- VNi4Al (C2/m): DFT (r2SCAN) density of states within about 0.4 eV of the Fermi level 0.799 states/eV per atom, shear modulus (Hill average) 80.52 GPa, Young's modulus (Hill average) 214.2 GPa, Poisson's ratio (Hill average) 0.330, longitudinal speed of sound in a polycrystal 6.408 km/s, transverse speed of sound in a polycrystal 3.229 km/s
- VFe4Au (F-43m), neutral antisite vanadium on the Fe sublattice, supercell size: 24 atoms, reference: pure elements: MACE-MPA-0 (machine-learned potential) formation energy -0.12 eV
- PdAl4Si (I4_1/amd), (110) face, thickness t = 4.2 Å: TM (remark: doubtful: it includes the strain energy of another functional's geometry) surface energy 1.35 J/m²
- AcLaTl2Te3Se (Pm): DFT (r2SCAN) formation energy -1.42 eV per atom
- Pd3Bi2S2 (I2_13), neutral antisite Pd on the Bi sublattice (PdBi), cell size N_atoms = 28: HSEsol density of states within about 0.4 eV of the Fermi level 0.236 states/eV per atom
- NbMnCoGa (F-43m): PBEsol+SOC computed band gap 0.00 eV
- W2IrRh (I4/mmm), (100) face, thickness t = 7.7 Å: rMS-RPBEl work function 4.62 eV
- Na3Sr3La3O2F16 (P1), pair in the far arrangement: hybrid DFT (HSE06) computed widest gap near the Fermi level 4.047 eV, computed gap between filled and empty levels 3.352 eV, net spin moment of the cell 2 μB, largest spin moment on one atom 0.915 μB